Simulation summary

crystal; space group; case; method; remark; result
DyAgCu4 intermetallic; F-43m; In_Ag defect, 1 in 4; GGA-PBEsol; doubtful; density of states within about 0.4 eV of the Fermi level 1.175 states/eV per atom
Sr6PtBi2; P-62m; neutral Pt-on-Bi antisite, 27-atom cell; r2SCAN+SOC; -; density of states within about 0.4 eV of the Fermi level 0.553 states/eV per atom
NiSi2 (nickel silicide); Fm-3m; -; r²SCAN; -; density of states within about 0.4 eV of the Fermi level 0.269 states/eV per atom
Pt4Pd3Ni intermetallic; C2/m; Pd_Pt⁰ defect (next to 1 Ni, 7 Pd and 4 Pt), 32-atom cell; SOGGA; -; "density of states within about 0.4 eV of the Fermi level 1.572 states/eV per atom; spin polarisation near the Fermi level -18.29 %; net spin moment of the cell 7.841 μB; largest spin moment on one atom 0.822 μB"
ordered Sn0.1875Si0.3125Ge0.5; R3m; As_Ge defect (site 5 of 8), 1 in 24; r²SCAN; -; density of states within about 0.4 eV of the Fermi level 0.129 states/eV per atom
Ta3Mo2; I4/mmm; -; LDA; -; density of states within about 0.4 eV of the Fermi level 0.901 states/eV per atom
CoNi7 intermetallic; P-6m2; -; GGA-PBEsol; -; "density of states within about 0.4 eV of the Fermi level 1.494 states/eV per atom; spin polarisation near the Fermi level -71.41 %; largest spin moment on one atom 1.794 μB"
WPt14Pd intermetallic; P4/mmm; Ni_Pt defect (site 1 of 5), 1 in 28; GGA-PBEsol; -; "density of states within about 0.4 eV of the Fermi level 1.234 states/eV per atom; spin polarisation near the Fermi level -3.95 %; largest spin moment on one atom 0.615 μB"
Zr5Ti2N7; I4/mmm; Nb substituting for Ti, 25% Nb; GGA-PBEsol; -; density of states within about 0.4 eV of the Fermi level 0.383 states/eV per atom
Sr5Ag2In intermetallic; Fmmm; -; r2SCAN+D4; -; density of states within about 0.4 eV of the Fermi level 0.729 states/eV per atom
CdSn7O8; P4mm; Au substituting for Sn (site 1 of 7), 1 in 14; HISS; doubtful: the cells may differ in a second way, such as a distortion that only some of them made, so their differences needn't come from the stated change; density of states within about 0.4 eV of the Fermi level 0.062 states/eV per atom
AgCu3Al6; P3m1; Zn substituting for Cu (site 1 of 3), 1 in 12; HSE; -; density of states within about 0.4 eV of the Fermi level 0.239 states/eV per atom